Calculations on Va_{Pt}[0] in half-Heusler PtYbSb (24-atom cell) with r²SCAN yield a density of states within about 0.4 eV of the Fermi energy of 5.490 states/eV per atom. With rev-vdW-DF2, we obtain for TiHf3Te8 [#166] a compression modulus of 29 GPa. Calculations on a neutral As vacancy (next to 4 Sc and 2 Ti) in Sc4TiAs5 [I4/m] (40-atom cell, from the pure elements) with MACE-MPA-0 (machine-learned potential) yield a ΔE_f of 2.69 eV. Calculations on Mg_{Ag} in Ag2GeSTe2 [#8] (1 in 12) with optPBE-vdW (remark: doubtful: it includes the strain energy of another functional's geometry) yield a ΔE_sub of -1.82 eV. Calculations on a 2D form of Mo2VTaO11 [#160] (1 layer) with vdW-DF-C09 (remark: doubtful) yield an IP of 8.50 eV. Calculations on the (100) surface of CaAu2GaAl [P4/nmm] (4.3 Å film) with r²SCAN (remark: doubtful) yield a density of states within about 0.2 eV of the Fermi energy of 0.441 states/eV per atom. Calculations on the AlAu2Ti5(100) surface [#139] (8.0 Å film) with r²SCAN yield an average nearest-neighbor distance ⟨d_NN⟩ of 2.750 angstrom, an extent of the slab's atomic coordinates along the surface normal of 6.042 angstrom and a shortest nearest-neighbor distance of 2.705 angstrom. Calculations on MnHf [#227] with GGA-PBEsol yield a unit-cell parameter a of 11.44 angstrom. Measurements on it find a = 11.812 Å (Ti2Ni type). With GGA-PBEsol, we obtain for PtNi4CuAl4 [Amm2] a density of states within about 0.2 eV of the Fermi energy of 0.508 states/eV per atom, a Hill-averaged shear modulus G_H of 61.97 GPa, a Young's modulus (Voigt–Reuss–Hill average) of 167.1 GPa, a Poisson's ratio (Hill) of 0.348, a longitudinal sound speed in the polycrystalline material of 5.669 km/s and a polycrystalline shear wave velocity of 2.739 km/s. With MS2, we obtain for Sb_{Ru} in RuB2 (ruthenium diboride) [#59] (1 in 8) a density of states within about 0.4 eV of the Fermi energy of 0.296 states/eV per atom. Calculations on Ir3Ti [#194] with HISS yield a density of states within about 0.2 eV of the Fermi energy of 0.551 states/eV per atom. Calculations on Se_{As} in rock-salt indium arsenide (1 in 16) with r²SCAN yield a ΔE_sub of -1.24 eV. Calculations on P_{Bi} in BiZr2Sc2As [#107] (1 in 5) with r²SCAN yield a unit-cell parameter a of 4.062 angstrom, a unit-cell parameter c of 15.63 angstrom, a ⟨d⟩ from the doped site to its 9 NNs of 2.828 angstrom and a relative change in volume per atom of -2.536 %. With HISS, we obtain for the (001) surface of Sr8Ca [I4/mmm] (11.8 Å film) a theoretical bandgap of 0.00 eV. With HSE06, we obtain for the (0001) surface of BaMo3Te3 [P63/m] (9.1 Å film) an electron work function of 3.26 eV. With r²SCAN+SOC, we obtain for the SnCdYb(10-10) surface [#189] (19.4 Å film) (remark: doubtful: it includes the strain energy of another functional's geometry) an E_surf of 0.90 J/m2.